DFT results

When Ba₃InBi (space group C2/m) is calculated with r2SCAN+rVV10, the average interband dielectric loss factor ε″ over the 800–2500 nm band is 15. We ran r2SCAN+U on V6O7F5 (space group P1) and found that its C45 is 0.5 GPa, its C46 is -4.1 GPa and its C56 is 31.2 GPa. We ran r2SCAN+rVV10 on Cs₃Ag₂Br₇ (space group I4/mmm) and found that its Ag–Br nearest-neighbor distance is 2.67 angstrom and its Cs–Br nearest-neighbor distance is 3.58 angstrom. We ran DFT-r2SCAN on La2AgO (space group Cmcm) and found that its O 2p electron count per atom (filled states) is 4.7 and its occupied O 2p band center relative to the Fermi level is -5.07 eV. We ran DFT-r2SCAN on La4Cu3Zn (space group Pmm2) and found that its Zn 3d electron count per atom (filled states) is 9.9 and its occupied Zn 3d band center relative to the Fermi level is -7.22 eV. We ran r2SCAN+U on CdFe₂PaO₆ (space group P1) and found that its Cd 4d electron count per atom (filled states) is 9.9, its occupied Cd 4d band center relative to the valence band maximum is -7.90 eV, its Fe 3d electron count per atom (filled states) is 5.9, its occupied Fe 3d band center relative to the valence band maximum is -5.00 eV, its Pa 6d electron count per atom (filled states) is 1.6 and its occupied Pa 6d band center relative to the valence band maximum is -4.94 eV. We ran r2SCAN+rVV10 shifted to the HSE06 gap on Sr₅CaBr₁₂ (space group C2/m) and found that its refractive index in the long-wavelength limit is 1.74, its electronic part of the relative permittivity (ε_el) is 3.03, its optical constant n at 589 nm is 1.77, its optical birefringence (λ → ∞) is 0.035, its birefringence at 589 nm is 0.037 and its Abbe number (ν_d) is 35. When Na₄Ce₃MnS₈ (space group R3̄m) is calculated with DFT-r2SCAN, the mean Na Bader volume is 9.5 Å^3, the mean Ce Bader volume is 19.3 Å^3, the mean Mn Bader volume is 12.9 Å^3 and the mean S Bader volume is 33.0 Å^3.